DFT results

Formula	Symmetry	System	Method	Remark	Result	experimental value
Ga₂AlP₃(100)	I4̄m2, #119	7.7 Å thick layer	PBE	-	ionization potential 5.50 eV	-
CsZnBP2O8	P-1	-	MACE-MPA-0 (machine-learned potential)	-	formation energy -2.41 eV/atom	-
Ga₄AlSbAs₄	Cm, #8	-	MACE-MPA-0 (machine-learned potential)	-	volume 24.7 Å³/atom	-
InGaNAs	R3m	Cd substituting for In, 1 in 7	PBE	-	lattice constant a 3.786 Å; lattice constant c 18.93 Å; mean distance from the doped site to its 3 nearest neighbours 2.376 Å; change in volume per atom -0.223 %	-
W5Mo2	C2/m	(110) surface, 4.3 Å film	PET-OMat-S (machine-learned potential)	-	surface energy 3.16 J/m2	-
NiSb₂O₄	P4₂/mbc, #135	neutral Cu interstitial, 28-atom simulation cell, with respect to the elemental phases	PBE	not the ground state	formation energy 2.02 eV	-
Cu₄SnN₄	P4̄3m, #215	C on the N site, substituted fraction x = 1/16	PBE	-	density of states within about 0.4 eV of the Fermi level 0.719 states/eV per atom	-
TiIrSi₂	Pmc2₁, #26	-	PBEsol	-	density of states within about 0.2 eV of the Fermi level 0.609 states/eV per atom	-
SnGe₄Te₅(010)	Cm, #8	6.3 Å thick layer	SevenNet-l3i5 (machine-learned potential)	doubtful: the cell's symmetry or starting geometry may have kept it from a lower structure	surface energy 0.32 J/m2	-
HfCo₄Al₈	C2/m, #12	neutral Co on the Al site (next to 6 Al and 4 Co), 26-atom simulation cell, with respect to the elemental phases	WC	doubtful: it includes the strain energy of another functional's geometry	formation energy 0.42 eV	-
GeAsSe	-	neutral Ge on the As site in a sheet, 24-atom supercell	PBE	-	height between the outermost atoms 3.616 Å; mean outward shift of the defect site's first shell of neighbours 0.087 Å; largest shift of a host atom 0.274 Å	-
Pt₄GeSi₃	Pmc2₁, #26	neutral Pt self-interstitial, 32-atom simulation cell, with respect to the elemental phases	SevenNet-0 (machine-learned potential)	-	formation energy 0.65 eV	-
Bi₂RuFeO₆	R3, #146	Pt on the Ru site, substituted fraction x = 1/4	PBE	not the ground state; doubtful	density of states within about 0.4 eV of the Fermi level 0.590 states/eV per atom; spin polarisation near the Fermi level -16.71 %; net spin moment of the cell 17.73 μB	-
AuCu3-type YSn₃(111)	-	5.4 Å thick layer	r2SCAN	-	surface energy 0.55 J/m2	-
HfWC	P3m1	-	PBEsol	-	bulk modulus 251 GPa	-
VNiSi	F4̄3m, #216	-	PET-OMat-S (machine-learned potential)	-	formation energy -0.36 eV/atom	-
PtPdSi	I4̄m2, #119	-	LDA	doubtful: it includes the strain energy of another functional's geometry	formation energy -0.70 eV/atom	-
PdAu₂Cu₅	P4/mmm, #123	Mg on the Au site (next to 8 Cu and 4 Pd), substituted fraction x = 1/8	LDA	-	density of states within about 0.4 eV of the Fermi level 0.284 states/eV per atom	-
Al3As2Sb	P3m1	Ge substituting for Sb, 1 in 4	mBJ	doubtful: the moment doesn't fit the electron count, so bands are partly filled on this k-mesh	net spin moment of the cell 0.556 μB; largest spin moment on one atom 0.105 μB	-
W₅Mo	Cmmm, #65	-	optB88-vdW	-	density of states within about 0.2 eV of the Fermi level 0.516 states/eV per atom	-
WMoSe2Te2	P3m1	Ta substituting for W, under +2.25% of biaxial strain in the (0001) plane, 1 in 4	PBE	doubtful: it includes the strain energy of another functional's geometry	substitution energy -0.80 eV	-
Ge₂SiC(112̄0)	P3m1, #156	8.7 Å thick layer	PBEsol	-	electron affinity 4.47 eV	-
InTe	P63/mmc	sheet, 1 layer	PBE+D3(BJ)	-	cleavage energy 0.30 J/m2	-
wurtzite magnesium selenide(112̄0)	-	8.4 Å thick layer	HSE06@PBE	-	calculated smallest direct gap 3.786 eV	bulk MgSe (zincblende, F-43m): band gap 4.0 eV